one H2 molecule on free-standing graphene with a divacancy
functional: r²SCAN+rVV10
remark: the molecule can also react with the sheet
zero-point contribution to the permeation TS energy with respect to the isolated gas-phase species: 0.322 eV

one Ar atom on free-standing monolayer 1H-WS2 with two S vacancies, one in each face and as close as they can be
functional: r²SCAN+rVV10
remark: bonds of the sheet break open; new bonds form within the sheet; an electronic state is unsure
zero-point contribution to the permeation TS energy with respect to the isolated gas-phase species: 0.034 eV

one He atom on free-standing graphene with a ten-atom hole (two fused rings) whose 8 rim atoms each carry one H
functional: r²SCAN+rVV10
zero-point contribution to the permeation TS energy with respect to the isolated gas-phase species: 0.023 eV

one HF molecule on free-standing monolayer h-BN with a triangular nine-atom hole (six B and three N) whose 9 rim atoms each carry one H
functional: r²SCAN+rVV10
remark: a lower path may be missing
zero-point contribution to the permeation TS energy with respect to the isolated gas-phase species: 0.031 eV